First-principles data

InGa2Al3Sb6 (R3) by DFT (LDA) (remark: doubtful: it includes the strain energy of another functional's geometry) => heat of formation -0.1 eV atom⁻¹
triclinic Sc₆As₂Te₃Se (P-1), point defect Cl_{Te} (site 1 of 2), 1 in 9 by DFT-r2SCAN => DOS near E_F (about ±0.4 eV) 0.512 states/eV per atom
tetragonal Ag₂RuV (P4/nmm), (100) slab, 8.8 Å film by rev-vdW-DF2 (remark: doubtful: it includes the strain energy of another functional's geometry) => specific surface energy 2.0 J/m²
orthorhombic ordered Pt₃Ge₁.₅Si₀.₅ (Amm2), (010) slab, 7.0 Å film by r2SCAN+SOC (remark: doubtful: it includes the strain energy of another functional's geometry) => specific surface energy 1.2 J/m²
Ti5InGa2 (I4/mcm) by DFT-r2SCAN => DOS near E_F (about ±0.4 eV) 1.191 states/eV per atom
tetragonal AlSb (P4₂/mnm), (100) slab, 18.7 Å film by DFT-PBEsol => electron affinity χ 4.8 eV; vs experiment: AlSb (cubic, F-43m): electron affinity = 3.6 eV
InCu3Ga4O8 (Pmm2), neutral Cu vacancy (site 1 of 3), 32-atom cell by DFT (LDA) => calculated energy of the lowest unoccupied state relative to the highest occupied state 0.000 eV
hexagonal GaPdLa (P-62m) by HISS => DOS near E_F (about ±0.4 eV) 0.481 states/eV per atom
hexagonal SnCuLa₃S₇ (P6₃), point defect As_{S} (site 3 of 3), 1 in 28 by r2SCAN+D3(BJ)-ATM => total magnetization of the cell 1 μB, maximum local spin moment 0.268 μB
trigonal Cr₂FeSrO₈ (P-3), point defect Cl_{O} (1-fold site), 1 in 24 by DFT-PBEsol (remark: doubtful) => DOS near E_F (about ±0.4 eV) 0.254 states/eV per atom, degree of spin polarisation around E_F -96.06 %, total magnetization of the cell 11 μB, maximum local spin moment 3.350 μB
orthorhombic Al₂Mn (Fddd), (010) slab, 5.9 Å film by DFT (LDA) => vacuum work function 4.7 eV
PtCu6 (R-3) by HSE12s => calculated energy band gap 0.0 eV
monoclinic Ga₂ZnLa₂ (C2/m), point defect Gaᵢ[0], 30-atom cell, from the pure elements by DFT (LDA) (remark: doubtful: it includes the strain energy of another functional's geometry) => formation energy E_f 0.0 eV
natisite-type TiNa₂GeO₅, point defect Hᵢ[0], 36-atom cell by DFT-PBEsol => calculated width of the largest electronic gap close to E_F 3.587 eV, calculated energy of the lowest unoccupied state relative to the highest occupied state 0.000 eV
monoclinic ordered Al₀.₂₅In₀.₇₅Se (Cm) by DFT (LDA) (remark: doubtful: it includes the strain energy of another functional's geometry) => heat of formation -0.5 eV atom⁻¹
Ca2Pt2In3Sn (Cm) by PET-OMAD-S (machine-learned potential) => Hill-averaged shear modulus G_H 34.06 GPa, modulus of elasticity (Hill average) 88.41 GPa, polycrystalline Poisson's ratio ν (Hill average) 0.298
monoclinic BaN₃Cl (P2₁/m), (010) slab, 8.9 Å film by DFT-HSE06 => ionisation energy 6.5 eV
NbVMn2 (P4/mmm), (110) surface, 8.3 Å film by vdW-DF2 (remark: doubtful: the run may have ended in a false, metastable or unconverged electronic or spin state) => magnetic moment 0.0 Bohr magnetons per atom
tetragonal Bi₃InTe₄ (I4/mmm), (100) slab, 6.4 Å film by DFT-HSE06 => vacuum work function 3.7 eV
orthorhombic ZnSnSe₂ (Pmmn) by DFT-HSE06 => calculated width of the largest electronic gap close to E_F 0.520 eV, calculated energy of the lowest unoccupied state relative to the highest occupied state 0.520 eV
trigonal LiRbTeCl₆ (P312), (11-20) slab, 9.9 Å film by mBEEF => calculated min. direct gap 2.138 eV
monoclinic MoWNbSe₆ (Cm), 2D form, 2 layers by r2SCAN+D3(BJ) => vacuum work function 5.5 eV
tetragonal Co₂CaB₂N (I4/mmm) by DFT-r2SCAN => DOS near E_F (about ±0.2 eV) 0.477 states/eV per atom, degree of spin polarisation around E_F -67.98 %, maximum local spin moment 0.645 μB
monoclinic AuLaBaTe₃ (P2₁/m), point defect V_{Te}[0] (next to 3 Au, 2 Ba and 1 La), 24-atom cell, from the pure elements by PBEsol+D3 (remark: doubtful: it includes the strain energy of another functional's geometry) => formation energy E_f 2.0 eV